First-principles data

crystal & space group & case & theory & remark & result \\
\hline
Rb2MgCdF6 & Fm-3m & neutral Rb vacancy, 30-atom cell, from the pure elements & r²SCAN+D4 & doubtful: it includes the strain energy of another functional's geometry & formation energy 7.3 eV \\
tetragonal Ta5NbSi4 & #83 & - & PET-OMAD-S (machine-learned potential) & - & transverse speed of sound in a polycrystal 3.040 km/s; elastic Debye temperature 404.1 K \\
trigonal Zr6RhSb2 & #157 & - & optB88-vdW & - & density of states within about 0.4 eV of the Fermi level 0.860 states/eV per atom \\
monoclinic Mo2STe2Se & #6 & - & DFT-LDA & - & density of states within about 0.4 eV of the Fermi level 0.358 states/eV per atom \\
orthorhombic Au5Ag6Ga & #71 & (001)-oriented surface, 6.0 Å thick film & HISS & doubtful & density of states within about 0.2 eV of the Fermi level 0.286 states/eV per atom \\
monoclinic Ti15Te10Br2 & #8 & dopants close together & optPBE-vdW & doubtful: it includes the strain energy of another functional's geometry & interaction energy of the pair (negative for attraction) 0.020 eV \\
Ti3Ir2Ge3 & P-62m & (10-10) surface, 6.1 Å film & HSE06 hybrid DFT & doubtful: it includes the strain energy of another functional's geometry & surface energy 2.2 J/m² \\
tetragonal SrCa2Au & #99 & (110)-oriented surface, 10.6 Å thick film & vdW-DF3-opt2 & doubtful: it includes the strain energy of another functional's geometry & surface energy 0.6 J/m² \\